Crystal & Space group & Method & Bulk modulus K [GPa] \\
\hline
Mn6GaGe & P-6m2 & r2SCAN & 69 \\
PtRh₅Co₄ & Amm2 & PBEsol & 253 \\
CoPdZn2 & P4/mmm & r2SCAN & 152 \\
Ru₄Co₃RbO₁₂ & Im3̄ & r2SCAN & 231 \\